SevenNet-l3i5 (machine-learned potential) run on orthorhombic tridymite (SiO₂) (C222₁), (1 1 0) surface, 13.2 Å thick layer finished: γ_surf = 1.73 J m⁻²; vs measured: SiO2 (amorphous): mean surface energy 0.27 J/m² (surface enthalpy)
r²SCAN run on Al₂Si₂O₇ (C2/c), (0 0 1) surface, 8.8 Å thick layer finished: electron affinity (EA) = 1.53 eV
HSE06@PBE run on monoclinic GaInO₃, (1 0 0) surface, 19.1 Å thick layer (remark: doubtful: the step to a band edge, which was taken from another method's bands, may not hold here) finished: valence band maximum below the vacuum level = 7.93 eV
optB88-vdW run on AlGa₂SbAs₂ (Cm) (remark: doubtful: the gap is so narrow that the bands may be inverted) finished: harmonic mean of the directional hole effective masses = 0.075 m_0
LAK run on Sb₂SSeTe (R3m), isolated sheet, N = 2 layers (remark: doubtful) finished: electron affinity (EA) = 4.33 eV
r2SCAN+rVV10 run on 2H-PbI₂, isolated sheet, number of layers: 1 finished: electron affinity (EA) = 3.71 eV
PBEsol run on zinc-blende GaSb (F-43m), (110) surface, 4.3 Å film finished: γ_surf = 0.47 J m⁻²
WC run on FeCo2Ni (P4/mmm), Al substituting for Fe, 25% Al finished: electronic DOS in a window of about ±0.4 eV centered on the Fermi energy = 1.000 states/eV per atom, near-EF spin polarization = -51.98 %, total magnetic moment per cell = 21.61 Bohr magnetons, largest on-site spin moment = 2.557 Bohr magnetons
LDA run on MnPSe₃ (C2/m), isolated sheet, N = 2 layers finished: electronic DOS in a window of about ±0.2 eV centered on the Fermi energy = 0.365 states/eV per atom, near-EF spin polarization = 43.31 %, largest on-site spin moment = 4.440 Bohr magnetons
LDA run on Zr₂Hf₂C₃N (R3̄m), (112̄0) surface, 6.5 Å thick layer (remark: doubtful: it includes the strain energy of another functional's geometry) finished: γ_surf = 3.73 J m⁻²
PBEsol run on Ga₂InAl₅P₆As₂ (P1) finished: harmonic mean of the directional hole effective masses = 0.308 m_0, mixing enthalpy with respect to Cm In₃GaP₃As and Cm Al₃GaP₃As = 5.043 meV atom⁻¹
PBEsol run on Al₄GaInSc₂O₁₂ (P1) finished: me* = 0.38 m_0
PBEsol run on In₈PSb₇ (P1), point defect V_Sb[0] (site 5 of 7), 32-site supercell, all Δμ = 0 relative to the elemental phases finished: energy of formation = 1.99 eV
PBE run on W₄Nb (Fmmm), (0 1 0) surface, 6.7 Å thick layer (remark: doubtful: it includes the strain energy of another functional's geometry) finished: γ_surf = 3.30 J m⁻²
r²SCAN run on PbO (P4/nmm), sheet, 4 layers finished: valence band maximum below the vacuum level = 4.29 eV
LDA run on PtGe₂, (100) surface slab, roughly 12 Å in thickness, outermost Ge sites occupied by Pb finished: vacuum work function = 4.45 eV
HSE06 run on B2NP (P3m1), (11-20) surface, 5.8 Å film finished: valence band maximum below the vacuum level = 5.72 eV
PBE+D3(BJ) run on CdSiP2 (R3m), (11-20) surface, 7.8 Å film finished: electron affinity (EA) = 4.62 eV
PET-OMat-S+D3(BJ) (machine-learned potential) run on W₂S₃Se (P3m1), point defect Hᵢ[0], 24-site supercell, all Δμ = 0 relative to the elemental phases finished: energy of formation = 0.56 eV
PBEsol run on Rh₅Ru (C2/m), (1 0 0) surface, 5.7 Å thick layer finished: vacuum work function = 4.95 eV
PBE run on Ti₃LiS₆ (P3̄m1), point defect Pb_Ti (site 2 of 2), site fraction 1/9 (remark: doubtful: it includes the strain energy of another functional's geometry) finished: substitution energy E_sub = 4.84 eV
PBEsol+D3 run on Janus SnSSe, isolated sheet, number of layers: 1 (remark: doubtful) finished: valence band maximum below the vacuum level = 6.28 eV
LDA run on 2H-WTe2 (P63/mmc), sheet, 3 layers finished: electron affinity (EA) = 3.94 eV
r²SCAN run on Hg₃SeTe₂ (I4̄m2), (1 0 0) surface, 4.5 Å thick layer finished: electron affinity (EA) = 4.03 eV